First-principles data

## CsInOS (Pmm2), at p = 1.5 GPa
PW91 results
theoretical Eg (direct): 0.565 eV

## Sb4Se5S, 2D sheet, uniaxially strained in-plane by +1.6%, normal to a shortest lattice vector, remaining dimensions unchanged
PBE0@PBE results
theoretical band gap: 2.12 eV

## MgSn2O3, sheet
DFT (LDA) results
conduction band minimum below the vacuum level: 2.95 eV

## tetragonal germanium disulphide (I-42d)
DFT-PBEsol results
unit-cell edge length a: 5.569 Å
cell parameter along the c axis: 9.037 Å
calculated density: 3.240 g/cm3
mean nearest-neighbour distance: 2.236 Å
min. S–1NN distance: 2.236 Å
d_max from S to its first coordination shell: 2.236 Å
lab value: a = 5.48, c = 9.14 Å (II); GeS2 (orthorhombic, Fdd2): density = 3.01 g/cm³